* Zr2ZnAl, (100) thin film, approximately 11 Å in thickness, {110}-oriented in the parent tetragonal frame, indium in place of the outermost aluminum: PBEsol mean nearest-neighbor separation 2.886 angstrom, thickness t measured between outermost atomic centres 8.939 angstrom, substituent–host NN distance in the slab 3.012 angstrom
* monoclinic FeNiB2 (P21/m), (010) facet, 7.5 Å slab: PBEsol mean nearest-neighbor separation 1.924 angstrom, film thickness t from the outermost nuclear positions 5.939 angstrom, separation of the closest pair of atoms 1.764 angstrom
* monoclinic ordered CdS0.25Se0.75 (C2/m), (010) facet, 5.9 Å slab: r2SCAN mean nearest-neighbor separation 2.723 angstrom, film thickness t from the outermost nuclear positions 4.016 angstrom, separation of the closest pair of atoms 2.660 angstrom
* AlB2-type scandium diboride (P6/mmm), (10-11) facet, 8.5 Å slab: r2SCAN mean nearest-neighbor separation 1.984 angstrom, film thickness t from the outermost nuclear positions 6.736 angstrom, separation of the closest pair of atoms 1.743 angstrom
* tetragonal WCr4 (I4/m), (110) facet, 9.2 Å slab: r2SCAN mean nearest-neighbor separation 2.372 angstrom, film thickness t from the outermost nuclear positions 7.986 angstrom
* rhombohedral LaPdAg2In4 (R-3m), (10-10) facet, 6.7 Å slab: r2SCAN mean nearest-neighbor separation 2.834 angstrom, film thickness t from the outermost nuclear positions 6.927 angstrom, separation of the closest pair of atoms 2.612 angstrom
* Sc2IrCoGa4 (Amm2), (010) surface, 6.1 Å film: r2SCAN mean nearest-neighbor separation 2.501 angstrom, film thickness t from the outermost nuclear positions 4.211 angstrom, separation of the closest pair of atoms 2.378 angstrom
* orthorhombic MgCoAs (Pnma), (010) facet, 3.9 Å slab: r2SCAN mean nearest-neighbor separation 2.388 angstrom, film thickness t from the outermost nuclear positions 2.196 angstrom, separation of the closest pair of atoms 2.252 angstrom
* cubic Li2NiIn (F-43m), (110) facet, 4.3 Å slab: r2SCAN mean nearest-neighbor separation 2.541 angstrom, film thickness t from the outermost nuclear positions 2.867 angstrom, separation of the closest pair of atoms 2.479 angstrom
* Hg3STe2 (Imm2), (100) surface, 8.9 Å film: r2SCAN mean nearest-neighbor separation 2.598 angstrom, film thickness t from the outermost nuclear positions 7.459 angstrom, separation of the closest pair of atoms 2.478 angstrom
* cubic Ti3Zn2O (P4132), (001) facet, 6.7 Å slab: r2SCAN mean nearest-neighbor separation 2.162 angstrom, film thickness t from the outermost nuclear positions 5.963 angstrom, separation of the closest pair of atoms 1.898 angstrom
* tetragonal Co3CuAl4 (P4/mmm), (110) facet, 6.0 Å slab: r2SCAN mean nearest-neighbor separation 2.431 angstrom, film thickness t from the outermost nuclear positions 4.131 angstrom, separation of the closest pair of atoms 2.377 angstrom
* orthorhombic AgSnCrSe3 (Cmcm), (010) facet, 7.2 Å slab: PBEsol mean nearest-neighbor separation 2.514 angstrom, film thickness t from the outermost nuclear positions 5.194 angstrom, separation of the closest pair of atoms 2.418 angstrom
* hexagonal SrPdAs (P63/mmc), (11-20) facet, 8.5 Å slab: PBEsol mean nearest-neighbor separation 2.651 angstrom, film thickness t from the outermost nuclear positions 6.549 angstrom, separation of the closest pair of atoms 2.399 angstrom
* MgZrNi2, (110) thin film, thickness ≈ 9 Å, In substituted for the outermost Mg: PBEsol mean nearest-neighbor separation 2.578 angstrom, thickness t measured between outermost atomic centres 6.790 angstrom, substituent–host NN distance in the slab 2.702 angstrom
* TiPd4Ni3Ge4 (P-42m), (001) surface, 19.2 Å film: PBEsol mean nearest-neighbor separation 2.437 angstrom, film thickness t from the outermost nuclear positions 16.84 angstrom, separation of the closest pair of atoms 2.350 angstrom